Simulation summary

formula; space group; case; theory; remark; result
CoNi3Ge2Si2; Amm2; Al substituting for Co, 1 in 4; HSE06; -; near-Fermi-level density of states (DOS, window half-width ≈ 0.4 eV) 0.237 states/eV per atom
Rh2CoSe6; -; (100) film, about 9 Å thick (on the ordered crystal's own axes), with S for the outermost Se; PBEsol; -; "mean nearest-neighbour (NN) spacing 2.367 angstrom; vertical height h between the lowest and highest atoms 7.266 angstrom; first-neighbor distance from a substitutional site to the film's host atoms 2.336 angstrom"
Sr3LaFe4O12 (strontium lanthanum iron oxide); Im-3m, no. 229; neutral O-site vacancy (V(O)), 40-atom simulation cell; PBEsol; doubtful; net spin magnetic moment per cell 26.15 μ_B
Pb2FeBiO6 (lead iron bismuth oxide); C2/m, no. 12; (010) facet, 5.7 Å thick film; r²SCAN; not the ground state; magnetic moment 0.30 Bohr magnetons per atom
RbInMo2O8 (rubidium indium molybdenum oxide); P-3m1, no. 164; F on the O site (F(O)) (1-fold site), 1/24 substitution; PBEsol; -; net spin magnetic moment per cell 1 μ_B
Nb3W5; Im-3m; neutral Nb vacancy, 32-atom cell; r²SCAN; -; "average outward movement of the atoms coordinating the defect site -0.055 angstrom; largest host-atom relaxation distance 0.056 angstrom"
Pb3S2Se; C2/c, no. 15; As on the Se site (As(Se)), 1/6 substitution; r²SCAN; -; "calculated maximum gap around the Fermi energy 0.530 eV; calculated gap between the highest occupied and lowest unoccupied levels 0.000 eV"
YAg5Al7; C2; Ge substituting for Al (next to 6 Ag, 7 Al and 1 Y), 1 in 14; r²SCAN; -; near-Fermi-level density of states (DOS, window half-width ≈ 0.4 eV) 0.240 states/eV per atom
TaNiP (tantalum nickel phosphide); Pnma, no. 62; (100) facet, 9.1 Å thick film; HISS; -; electron work function 5.18 eV
CuGePS; R3m, no. 160; Sn on the Ge site (Sn(Ge)), 1/13 substitution; PBEsol; -; near-Fermi-level density of states (DOS, window half-width ≈ 0.4 eV) 0.126 states/eV per atom
Yb6O6Se2S; P-31m; -; EV93; -; "directionally averaged hole effective mass (harmonic mean) 0.733 mₑ; median optical excitation energy 7.537 eV"
RuZn2Si; P63/mmc; -; r²SCAN; -; atomic volume 14.6 Å³/atom